| Crystal | Symmetry | System | Functional | Remark | Result | observed |
|---|---|---|---|---|---|---|
| Y2CoPtC | #123 | - | HSE06 hybrid DFT | - | lowest optical phonon at the zone centre (negative if imaginary) 12.40 cm⁻¹ | - |
| Mg3PtAl3Ge2 | #189 | - | r2SCAN meta-GGA | - | theoretical band gap 0.00 eV | - |
| WIr4Al5 | #123 | - | DFT (PBEsol) | without LO-TO splitting | highest zone-center phonon 445 cm⁻¹ | - |
| Pt3Ag2 | #164 | - | EAM (force field) | - | volume 15.4 Å³ per atom | - |
| Ta2NiAl3 | #194 | at 10 GPa | r2SCAN meta-GGA | - | density of states within about 0.4 eV of the Fermi level 0.386 states/eV per atom | - |
| IrIn6 | P4/mmm | -1.5% biaxial strain in the (110) plane | HISS | - | density of states within about 0.2 eV of the Fermi level 0.400 states/eV per atom; energy relative to the unstrained cell 3.341 meV/atom; mean in-plane stress, positive in tension -1.672 GPa | - |
| LiRhS2 | #164 | - | r2SCAN meta-GGA | - | hole mass (harmonic mean over directions) 1.222 m_e | - |
| TiRuW2N4 | #38 | - | DFT (PBEsol) | - | lowest optical phonon at the zone centre (negative if imaginary) -109.3 cm⁻¹ | - |
| PbZn2Te3 | #44 | - | GAM | - | lowest optical phonon at the zone centre (negative if imaginary) 29.21 cm⁻¹; mean electronic relative permittivity 9.194; long-wavelength refractive index (mean over directions) 3.032 | - |
| As2OSeS | P1 | -2.4% biaxial strain in the (010) plane, other dimensions held | rVV10 | without LO-TO splitting | highest zone-center phonon 659 cm⁻¹ | - |
| RbK2F3 | #71 | - | DFT (PBEsol) | - | shear modulus (Hill average) 8.92 GPa; Young's modulus (Hill average) 23.89 GPa; Poisson's ratio (Hill average) 0.340; longitudinal speed of sound in a polycrystal 3.540 km/s; transverse speed of sound in a polycrystal 1.745 km/s | - |
| InGaAlN3 | #186 | - | DFT (PBEsol) | - | theoretical band gap 0.91 eV | - |
| In2AlGaSbAs3 | #8 | - | HSE06 hybrid DFT | - | theoretical band gap 0.80 eV | - |
| GaBNP | #156 | at 2 GPa | HSE06 hybrid DFT | - | theoretical band gap 1.49 eV | - |
| MnGeN2 | #194 | using the CoGeN2 cell parameters | r2SCAN meta-GGA | - | density of states within about 0.2 eV of the Fermi level 0.261 states/eV per atom; spin polarisation near the Fermi level 2.11 %; largest spin moment on one atom 2.629 μB | unstrained MnGeN2 (phase not stated): ordered moment = 4.8 μB (for Mn, 4.2 K) |
| HgIn4P4Se | #160 | - | r2SCAN meta-GGA | - | formation energy -0.36 eV per atom | - |